Computed values

PBEsol gives Na4Ni3Pd3 (Cm) a formation energy of 0.26 eV/atom. PET-MAD-S 1.6 (machine-learned potential) gives Sr2Ag2HfSe5 (C2/m) a formation energy of -1.43 eV/atom. RPA@r2SCAN predicts that CsLiSeO4 (F-43m) has a formation energy of -1.63 eV/atom. r2SCAN+rVV10 gives cubic PtGe₂ (Fm3̄m) a formation energy of -0.27 eV/atom. r2SCAN+SOC gives tetragonal BaPd₂Au₄ (I4/mmm) a formation energy of -0.42 eV/atom. rVV10 predicts that triclinic YTiBr₂Cl₄ (P1) has a formation energy of -2.04 eV/atom. r²SCAN gives TaW2Mo (Pm) a formation energy of -0.09 eV/atom. PET-OMAD-S+D3(BJ) (machine-learned potential) gives Si2STe2Se (Cm) a formation energy of -0.22 eV/atom. optB88-vdW gives orthorhombic SrAg₂SiTe₄ (I222) a formation energy of -0.50 eV/atom. LDA gives cubic GaCu₃ (Pm3̄m) a formation energy of -0.11 eV/atom. LDA gives rhombohedral TaHfMoP₃ (R3) (remark: doubtful: it includes the strain energy of another functional's geometry) a formation energy of -1.01 eV/atom. r2SCAN+rVV10 gives monoclinic KAgZn₃O₄ (Cm) a formation energy of -1.34 eV/atom. PBEsol predicts that tetragonal CaRuSn (P4/nmm) has a formation energy of -0.40 eV/atom. PET-OMAD-S (machine-learned potential) predicts that rhombohedral Sc₅C (R3̄m) has a formation energy of -0.21 eV/atom. r²SCAN gives hexagonal YAgGa (P6̄m2) a formation energy of -0.57 eV/atom. optPBE-vdW predicts that tetragonal Rb₂CrH₅ (P4/mmm) (remark: not the ground state) has a formation energy of -0.15 eV/atom.